DFT results

tetragonal Ni6SnTe2 (I4mm) by r2SCAN (remark: the magnetic order is undecided) → net spin moment 0.02 μ_B/atom
orthorhombic CaHPd (Cmcm) by r2SCAN → net spin moment 0.00 μ_B/atom
tetragonal CeN2Ru (P4/mmm) by r2SCAN → net spin moment 0.00 μ_B/atom
L-FMg2N by HSE06 → net spin moment 0.00 μ_B/atom
trigonal CaO2Se (P3) by optB86b-vdW → net spin moment 0.00 μ_B/atom
orthorhombic As8Ge7KP3 (Pmc21) by r2SCAN+rVV10 → net spin moment 0.00 μ_B/atom
orthorhombic CIrLi2 (Immm) by r2SCAN → net spin moment 0.00 μ_B/atom
cubic In2NiPd3Tm2 (Pn-3m) by r2SCAN (remark: 4f moments left out) → net spin moment 0.00 μ_B/atom
Ca2TaO4 (Pbca) by r2SCAN+rVV10 (remark: the magnetic order is undecided) → net spin moment 0.11 μ_B/atom
monoclinic Cu2NaSe2 (C2/m) by r2SCAN+rVV10 → net spin moment 0.00 μ_B/atom
triclinic O5Rb2Se2 (P1) by r2SCAN → net spin moment 0.00 μ_B/atom
orthorhombic CsHfLiSe3 (Cmcm) by r2SCAN → net spin moment 0.00 μ_B/atom
trigonal H4PdRa2 (P-3m1) by r2SCAN → net spin moment 0.00 μ_B/atom
orthorhombic MoNaO3 (Pnma) by r2SCAN → net spin moment 0.00 μ_B/atom
rhombohedral C3Li2N6Th (R-3c) by r2SCAN → net spin moment 0.00 μ_B/atom
tetragonal CuSc2 (I4/mmm) by r2SCAN+rVV10 → net spin moment 0.00 μ_B/atom
orthorhombic BaBr3Na (Pnma) by r2SCAN → net spin moment 0.00 μ_B/atom
tetragonal AlLiSe4Sn (I-4) by r2SCAN+rVV10 → net spin moment 0.00 μ_B/atom
trigonal Ba3H12Ir2 (P-3m1) by r2SCAN+rVV10 → net spin moment 0.00 μ_B/atom
monoclinic CsF3Pb (Cm) by PBEsol → net spin moment 0.00 μ_B/atom
La2I (P-3m1) by PBEsol (remark: the magnetic order is undecided) → net spin moment 0.17 μ_B/atom
Cu3TeS3Br (R3m) by HSE06 → net spin moment 0.00 μ_B/atom
tetragonal S3Sr (P-421m) by r2SCAN → net spin moment 0.00 μ_B/atom
tetragonal AcTe2Tl (I41/amd) by r2SCAN+rVV10 → net spin moment 0.00 μ_B/atom